Simulation summary

orthorhombic MnLa2N3 (Immm) | r2SCAN linear response, Monte Carlo | Néel temperature from linear-response theory 298 K
TiVBr6 (P42/m) | r2SCAN+U+rVV10 | ΔE_f -1.21 eV per atom
orthorhombic TaTlB2O6 (Ama2) | HSE06 hybrid DFT | calculated bandgap energy 5.11 eV
trigonal PtRb2F6 (P-3m1) | r2SCAN meta-GGA | calculated density 5.45 g/cm^3 | atomization energy per atom 3.77 eV per atom